gaseous SiCl3(dmae)⁺, doublet, cation of: trichloro(2-dimethylaminoethoxy)silane; ωB97X-D3(BJ); Cl-Si-N bond angle (min.): 78 deg; max. bond angle Cl-Si-N: 132 deg; Cl-Si-O bond angle (min.): 106 deg; max. bond angle Cl-Si-O: 110 deg; N-Si-O bond angle: 31 deg
gaseous SiCl3(Me-amd)⁺, doublet, cation of: trichloro(N,N'-dimethylacetamidinato)silane; ωB97X-D3(BJ); Cl-Si-N bond angle (min.): 87 deg; max. bond angle Cl-Si-N: 158 deg; angle N-Si-N: 62 deg
gaseous SiCl3(dmae)⁻, doublet, anion of: trichloro(2-dimethylaminoethoxy)silane; ωB97X-D3(BJ); Cl-Si-N bond angle (min.): 83 deg; max. bond angle Cl-Si-N: 174 deg; Cl-Si-O bond angle (min.): 96 deg; max. bond angle Cl-Si-O: 100 deg; N-Si-O bond angle: 74 deg